Computed values

V2Al3 [P4/m] by r²SCAN -> formation energy -0.27 eV/atom
V2Mn3Al [Cmmm] by r²SCAN -> formation energy -0.31 eV/atom
CaAg2(CO3)2 [P-1] by optB86b-vdW -> formation energy -1.51 eV/atom
ErCoGe2 [Cmcm] by r²SCAN -> formation energy -0.59 eV/atom
Mg2SnS4 [Pnma] by HSE -> formation energy -1.09 eV/atom
Ag2BeGeSe4 [I-4] by r²SCAN -> formation energy -0.41 eV/atom
SnP2Se6 [R3] by optB86b-vdW -> formation energy -0.14 eV/atom
Be(OH)2 [P2_12_12_1] by r²SCAN -> formation energy -1.82 eV/atom [lab value: formation enthalpy -907.1 kJ/mol (298.15 K)]
Mg2Ni3O8 [R-3m] by r²SCAN+U -> formation energy -1.49 eV/atom
LiMg6Ga [Amm2] by r²SCAN -> formation energy -0.05 eV/atom
Ti4NbIn3 [P4/mmm] by r²SCAN -> formation energy -0.22 eV/atom
GdBiTe3 [R3m] by r²SCAN+rVV10 -> formation energy -0.93 eV/atom